Computed values

According to LC-ωPBE-D3(BJ)/SMD//B3LYP-D4, the aqueous cleavage of the Si-Br bond of Si(SiH3)3-Br (a cluster model of silicon after a halogen's etch) by OH⁻ (no further explicit waters, etchant at 1 mol/L, direct path with no adduct) (remark: this method missed its lab check; no saddle was found, so a constrained structure stands in for it; with so few waters the separated reactants lie too high, so the etchant seems too reactive) has an activation free energy with respect to the isolated reactants at 25 °C (Si–O formation with Si–Br scission) of 23.1 kJ mol⁻¹.

At the HISS level, Se on O's site in monoclinic ZrO2 (P21/c) (on the O site with 3 Zr neighbours at a mean 2.09 Å, net spin 1 μB at charge +3 and 0 μB at charge +2) (remark: it has rearranged away from the named sites; one charge is never the lowest (negative U); the host also self-traps holes; such values missed their lab check) shows a PL FWHM (0 K, hole capture, initial charge +2) of 0.50 eV.